Calculations on the reaction SiC* → C* + Si* on Si-terminated C54-TiSi2(111) with harmonic transition-state theory on r2SCAN+rVV10//rev-vdW-DF2 (remark: the same calculation in rev-vdW-DF2 missed its lab check on barriers) yield a log10 of the rate constant of the forward reaction in s⁻¹ at 200 °C of -1.6, a log10 of the rate constant of the forward reaction in s⁻¹ at 300 °C of 0.9 and a log10 of the rate constant of the forward reaction in s⁻¹ at 400 °C of 2.7.
With harmonic transition-state theory on rev-vdW-DF2, we obtain for the reaction Ni(Me-amd)2* + H* → Ni(Me-amd)* + HMe-amd* on Al/Ni-terminated NiAl(110) (HMe-amd: N,N'-dimethylacetamidine, Me-amd: N,N'-dimethylacetamidinate) (remark: this method missed its lab check on barriers; the saddle is only one stage's, and another may be higher; DFT didn't follow the whole path) a log10 of the site-normalized forward rate constant in s⁻¹ at unit coverages, 200 °C of 0.4, a log10 of the site-normalized forward rate constant in s⁻¹ at unit coverages, 300 °C of 2.5, a log10 of the site-normalized forward rate constant in s⁻¹ at unit coverages, 400 °C of 3.9 and a base-10 logarithm of the per-site reverse rate constant in s⁻¹ at 300 °C and unit coverages of 7.4.
With harmonic transition-state theory on RPBE//rev-vdW-DF2, we obtain for the reaction Al(iPr-amd)(C2H5)* → Al(iPr-amd)* + C2H5* on Al-terminated θ-CuAl2(001) (iPr-amd: N,N'-diisopropylacetamidinate) (remark: the saddle has no imaginary mode on a rigid slab) a log10 of the rate constant of the forward reaction in s⁻¹ at 200 °C of 1.9, a log10 of the rate constant of the forward reaction in s⁻¹ at 300 °C of 3.7, a log10 of the rate constant of the forward reaction in s⁻¹ at 400 °C of 5.0 and a base-10 logarithm of the per-site reverse rate constant in s⁻¹ at 300 °C and unit coverages of 5.1.
With harmonic transition-state theory on r2SCAN+rVV10//rev-vdW-DF2, we obtain for Mo(CH2CHCH2)(CO)2(ads) → Mo(CO)2(ads) + CH2CHCH2(ads) on Mo(110) (remark: the same calculation in rev-vdW-DF2 missed its lab check on barriers; the barrier may be too low, as DFT didn't follow the whole path) a log10 of the rate constant of the forward reaction in s⁻¹ at 200 °C of 5.8, a log10 of the rate constant of the forward reaction in s⁻¹ at 300 °C of 7.0, a log10 of the rate constant of the forward reaction in s⁻¹ at 400 °C of 7.9 and a base-10 logarithm of the per-site reverse rate constant in s⁻¹ at 300 °C and unit coverages of 5.3.
With harmonic transition-state theory on optB88-vdW//rev-vdW-DF2, we obtain for CN* → C* + N* on N-precovered Ru(0001) (5.9 N/nm²) (1.02 nm² cell) (remark: the same calculation in rev-vdW-DF2 missed its lab check on clean surfaces' barriers) a log10 of the rate constant of the forward reaction in s⁻¹ at 200 °C of -11.9, a log10 of the rate constant of the forward reaction in s⁻¹ at 300 °C of -7.6, a log10 of the rate constant of the forward reaction in s⁻¹ at 400 °C of -4.6 and a base-10 logarithm of the per-site reverse rate constant in s⁻¹ at 300 °C and unit coverages of -1.8.
With harmonic transition-state theory on RPBE//rev-vdW-DF2, we obtain for the reaction Ti(CH3CH(CH2)CH3)Br3* + H* → TiBr3* + CH3CH(CH3)CH3* on Al-terminated Al3Ti(110) a log10 of the site-normalized forward rate constant in s⁻¹ at unit coverages, 200 °C of 8.6, a log10 of the site-normalized forward rate constant in s⁻¹ at unit coverages, 300 °C of 9.5 and a log10 of the site-normalized forward rate constant in s⁻¹ at unit coverages, 400 °C of 10.1.
With harmonic transition-state theory on optB88-vdW//rev-vdW-DF2, we obtain for *WOF4 + *SiI3 → *WOF3 + *SiFI3 on Si-terminated tetragonal-phase WSi2(112) (remark: the same calculation in rev-vdW-DF2 missed its lab check on barriers; further bonds break past the saddle) a log10 of the site-normalized forward rate constant in s⁻¹ at unit coverages, 200 °C of 8.4, a log10 of the site-normalized forward rate constant in s⁻¹ at unit coverages, 300 °C of 9.2, a log10 of the site-normalized forward rate constant in s⁻¹ at unit coverages, 400 °C of 9.8 and a base-10 logarithm of the per-site reverse rate constant in s⁻¹ at 300 °C and unit coverages of 2.7.
With harmonic transition-state theory on r2SCAN+rVV10//rev-vdW-DF2, we obtain for the surface reaction CNH* → CN* + H* on the Si-terminated MnP-type RhSi(011) surface (axes b < a < c) (remark: the same calculation in rev-vdW-DF2 missed its lab check on barriers) a log10 of the rate constant of the forward reaction in s⁻¹ at 200 °C of 6.5, a log10 of the rate constant of the forward reaction in s⁻¹ at 300 °C of 7.8, a log10 of the rate constant of the forward reaction in s⁻¹ at 400 °C of 8.8 and a base-10 logarithm of the per-site reverse rate constant in s⁻¹ at 300 °C and unit coverages of 3.9.
With harmonic transition-state theory on r2SCAN+rVV10//rev-vdW-DF2, we obtain for CH$_3$CHCH$_2$(ads) → CH$_3$CHCH(ads) + H(ads) on CoAl(110) with mixed Al/Co termination (remark: the same calculation in rev-vdW-DF2 missed its lab check on barriers; the slab's lower magnetic state isn't used) a log10 of the rate constant of the forward reaction in s⁻¹ at 200 °C of 11.5, a log10 of the rate constant of the forward reaction in s⁻¹ at 300 °C of 11.9, a log10 of the rate constant of the forward reaction in s⁻¹ at 400 °C of 12.1, a base-10 logarithm of the per-site reverse rate constant in s⁻¹ at 300 °C and unit coverages of 8.3 and a log10 of the reactive sticking probability at 300 °C of 0.0.
Calculations on the reaction W(CH3)3(CH)* → W(CH3)2(CH)* + CH3* on W(110) with harmonic transition-state theory on RPBE//rev-vdW-DF2 yield a log10 of the rate constant of the forward reaction in s⁻¹ at 200 °C of 10.7, a log10 of the rate constant of the forward reaction in s⁻¹ at 300 °C of 11.1, a log10 of the rate constant of the forward reaction in s⁻¹ at 400 °C of 11.4 and a base-10 logarithm of the per-site reverse rate constant in s⁻¹ at 300 °C and unit coverages of 4.0.
With harmonic transition-state theory on optB88-vdW//rev-vdW-DF2, we obtain for CHCCH* → CHC* + CH* on Si-terminated TaSi$_2$(10-12) (remark: the same calculation in rev-vdW-DF2 missed its lab check on barriers; the surface itself rearranges) a log10 of the rate constant of the forward reaction in s⁻¹ at 200 °C of 1.0, a log10 of the rate constant of the forward reaction in s⁻¹ at 300 °C of 3.1, a log10 of the rate constant of the forward reaction in s⁻¹ at 400 °C of 4.6 and a base-10 logarithm of the per-site reverse rate constant in s⁻¹ at 300 °C and unit coverages of 1.0.
With harmonic transition-state theory on optB88-vdW//rev-vdW-DF2, we obtain for bond scission in CNH* to give NH* and a carbon adatom on the Si-terminated IrSi(011) facet (axes ordered b < a < c) (remark: the same calculation in rev-vdW-DF2 missed its lab check on barriers) a log10 of the rate constant of the forward reaction in s⁻¹ at 200 °C of -10.4, a log10 of the rate constant of the forward reaction in s⁻¹ at 300 °C of -6.3, a log10 of the rate constant of the forward reaction in s⁻¹ at 400 °C of -3.4 and a base-10 logarithm of the per-site reverse rate constant in s⁻¹ at 300 °C and unit coverages of 9.4.
With harmonic transition-state theory on rev-vdW-DF2, we obtain for SiHI(ads) → SiH(ads) + I(ads) on CoSi(100) with mixed Co/Si termination (remark: this method missed its lab check on barriers; a bond is so stretched that an adsorbate may be little more than its pieces) a log10 of the rate constant of the forward reaction in s⁻¹ at 200 °C of 9.2, a log10 of the rate constant of the forward reaction in s⁻¹ at 300 °C of 9.7 and a log10 of the rate constant of the forward reaction in s⁻¹ at 400 °C of 10.0.
Calculations on the elementary step H$_2$O* + Cl* → HCl* + OH* on Ni/Si-terminated NiSi(111) with harmonic transition-state theory on optB88-vdW//rev-vdW-DF2 (remark: the same calculation in rev-vdW-DF2 missed its lab check on barriers) yield a log10 of the site-normalized forward rate constant in s⁻¹ at unit coverages, 200 °C of 9.3, a log10 of the site-normalized forward rate constant in s⁻¹ at unit coverages, 300 °C of 9.8, a log10 of the site-normalized forward rate constant in s⁻¹ at unit coverages, 400 °C of 10.2 and a base-10 logarithm of the per-site reverse rate constant in s⁻¹ at 300 °C and unit coverages of 11.4.
With harmonic transition-state theory on r2SCAN+rVV10//rev-vdW-DF2, we obtain for CH$_3$CHCH(ads) → CH$_3$CCH(ads) + H(ads) on the Cu(111) surface (remark: the same calculation in rev-vdW-DF2 missed its lab check on barriers) a log10 of the rate constant of the forward reaction in s⁻¹ at 200 °C of 6.2, a log10 of the rate constant of the forward reaction in s⁻¹ at 300 °C of 7.3, a log10 of the rate constant of the forward reaction in s⁻¹ at 400 °C of 8.2 and a base-10 logarithm of the per-site reverse rate constant in s⁻¹ at 300 °C and unit coverages of 5.8.
With harmonic transition-state theory on optB88-vdW//rev-vdW-DF2, we obtain for Sc(C$_2$H$_5$)Cl$_2$(a) → ScCl$_2$(a) + C$_2$H$_5$(a), Al$_3$Sc(111), Al/Sc termination (remark: the same calculation in rev-vdW-DF2 missed its lab check on barriers; a stray imaginary mode, so a lower structure may lie near) a log10 of the rate constant of the forward reaction in s⁻¹ at 200 °C of 6.7, a log10 of the rate constant of the forward reaction in s⁻¹ at 300 °C of 7.8, a log10 of the rate constant of the forward reaction in s⁻¹ at 400 °C of 8.6 and a base-10 logarithm of the per-site reverse rate constant in s⁻¹ at 300 °C and unit coverages of 9.7.